Calculated properties

Formula; Symmetry; Case; Functional; Remark; Result
CuGaO2; Cmmm; started as Cmmm (form 1); PBE; doubtful; density of states within about 0.2 eV of the Fermi level 0.263 states/eV per atom
Al3P2As; P3m1, No. 156; -; r2SCAN+rVV10; -; "elastic constant C33 173.2 GPa; elastic constant C44 43.43 GPa; Poisson's ratio (Hill average) 0.262; Vickers hardness (empirical estimate) 7.450 GPa; longitudinal speed of sound in a polycrystal 7.328 km/s; transverse speed of sound in a polycrystal 4.160 km/s"